At the r2SCAN+rVV10 level, Bi1 Ge2 Sb1 Te5 (space group No. 160) (remark: doubtful: the gap is so narrow that the bands may be inverted) shows an electron band mass of 0.18 m₀.
According to r²SCAN, LaAu3GeAl (space group P2/m) has a near-Fermi-level density of states (DOS, window half-width ≈ 0.2 eV) of 0.365 states/eV per atom.
At the r2SCAN+SOC level, tungsten molybdenum silicide (W2MoSi6) (space group No. 12) (under biaxial strain of +1% in the (010) plane) shows a computed energy gap of 0.00 eV.
At the MACE-MPA-0 (machine-learned potential) level, Cd1 Ge3 Mg2 O6 (space group No. 8) shows a formation enthalpy of -1.70 eV/atom.
At the PBEsol+U level, SmMn2Si2 (space group I4/mmm) (-3% biaxial strain in the (001) plane, other dimensions held) shows a net magnetic moment μ of 1.74 μ_B/atom.
According to GGA-PBE, Ba2 Bi1 Mn2 Sb3 (space group No. 71) (under biaxial strain of -3% in the (001) plane) has a d_max from Sb to its first coordination shell of 3.103 angstrom and a strain perpendicular to the (001) plane of 2.658 %.
According to r²SCAN, B8 AlAs has a near-Fermi-level density of states (DOS, window half-width ≈ 0.2 eV) of 0.156 states/eV per atom, a mean magnitude of the group velocity on the Fermi surface of 7.050 10⁵ m/s, a G_Hill of 38.53 GPa, a Young's modulus E in the Hill approximation of 101.6 GPa, a ΔE relative to Pa-3 of 139.4 meV atom⁻¹ and a VRH Poisson's ratio of 0.319. Experiment gives AlAs (F-43m) a shear modulus of 42.4 GPa and a Young's modulus of 116 GPa. Experiment gives AlAs (zincblende, F-43m) a Poisson's ratio of 0.26.
At the GGA-PBE level, intermetallic ReRu (space group No. 221) shows a near-Fermi-level density of states (DOS, window half-width ≈ 0.2 eV) of 1.788 states/eV per atom, a DOS spin polarization near E_F of 7.52 %, a highest spin magnetic moment among all atomic sites of 0.326 μB and a ΔE relative to P-3m1 of 596.8 meV atom⁻¹.
According to r²SCAN, ordered CuInS1.5Se0.5 (space group No. 5) (uniaxial strain ε = -0.5% along [010]) has a strain energy per atom of 0.074 meV atom⁻¹ and a uniaxial stress σ (positive in tension) of -0.217 GPa.
According to PET-OMat-S (machine-learned potential), bismuth iron aluminum oxide (BiFeAl2O6) (space group No. 146) (remark: not the ground state) has a bulk modulus B_0 of 164 GPa.
According to HSE06, S1 Te1 W1 (space group No. 164) has a computed lowest direct band-gap energy E_dir of 2.063 eV.
At the GGA-PBEsol level, Ba1 Se1 Te1 Zn1 (space group No. 160) shows a D_calc of 5.836 g cm⁻³, an average nearest-neighbour interatomic distance of 2.925 angstrom, a unit-cell edge length a of 4.365 angstrom, a unit-cell edge length c of 21.17 angstrom and an average distance from the Ba site to its 6 nearest neighbors of 3.319 angstrom.
At the GGA-PBE level, strontium hafnium niobium oxide (Sr2HfNbO6) (space group No. 123) shows a near-Fermi-level density of states (DOS, window half-width ≈ 0.2 eV) of 0.264 states/eV per atom.
According to r²SCAN, Zn3Ga2O6 (space group R3m) (remark: doubtful: it includes the strain energy of another functional's geometry) has a formation enthalpy of -1.83 eV/atom.
At the HSE06 level, ordered Hf0.5Ti0.5NF (space group No. 115) shows a computed lowest direct band-gap energy E_dir of 3.866 eV.
According to GGA-PBEsol, lithium manganese arsenide (LiMnAs) (space group No. 129) (uniaxial strain ε = +2% along [110]) has a unit-cell edge length a of 3.714 angstrom, a unit-cell edge length c of 6.324 angstrom, a D_calc of 5.210 g cm⁻³, an average nearest-neighbour interatomic distance of 2.482 angstrom, a shortest bond length from Li to its first coordination sphere of 2.660 angstrom and a d_max from Li to its first coordination shell of 2.844 angstrom. As measured, unstrained LiMnAs (LiMnP type, P4/nmm) has a density of 4.02 g/cm³ (measured density).